DFT results

| formula | symmetry | system | theory | remark | result |
|---|---|---|---|---|---|
| rhombohedral LaAlO3 | R-3c | Si on Al's site next to a vacancy of O, in its lowest form at each charge | DFT (r2SCAN) | rough, as the host's stress is far from linear; the pair may not be bound; the supercell may bias an open shell's anisotropy; not checked against measurements | strain derivative of the defect formation energy, dE_f/dε, for biaxial tension in the (001) plane, q = +2, EF at the VBM 81 meV/%; strain derivative of the defect formation energy for uniaxial stress along [100] (tensile strain positive), charge state +2, EF at the VBM, minimum over defect orientations -5 meV/%; max ∂E_form/∂ε for [100] uniaxial stress, tension positive, maximum taken over orientations, charge state q = +2, εF = VBM 30 meV/% |
| β-Ga2O3 | C2/m | Zr at the Ga position paired with an O interstitial, charge-state-specific ground-state geometry | DFT (r2SCAN) | the pair may not be bound; the supercell may bias an open shell's anisotropy; not checked against measurements | strain derivative of the defect formation energy, dE_f/dε, for biaxial tension in the (001) plane, q = +2, EF at the VBM -249 meV/%; dE_f/dε (uniaxial stress ∥ [100], tensile ε > 0, q = +2, EF = E_VBM) -17 meV/% |
| alpha-quartz SiO2 | P3221 | Ga at the Si position paired with Sn at the Si position, charge-state-specific ground-state geometry | hybrid DFT (HSE06) | the supercell may bias an open shell's anisotropy; not checked against measurements | formation energy sensitivity to equibiaxial tensile strain in the (001) plane for the defect with charge 0, ∂E_form/∂ε -76 meV/%; strain sensitivity of the defect formation energy under [100] uniaxial tensile stress, signed minimum over orientations (q = 0) -56 meV/%; highest slope of formation energy vs. tensile strain among defect orientations, uniaxial stress along [100], charge 0 -21 meV/% |
| alpha-Al2O3 | R-3c | Zn at the Al position paired with Zr at the Al position, charge-state-specific ground-state geometry | DFT (r2SCAN) | the supercell may bias an open shell's anisotropy; not checked against measurements | strain derivative of the defect formation energy, dE_f/dε, for biaxial tension in the (001) plane, q = -1, EF at the VBM -562 meV/%; strain derivative of the defect formation energy for uniaxial stress along [100] (tensile strain positive), charge state -1, EF at the VBM, minimum over defect orientations -222 meV/%; max ∂E_form/∂ε for [100] uniaxial stress, tension positive, maximum taken over orientations, charge state q = -1, εF = VBM -184 meV/% |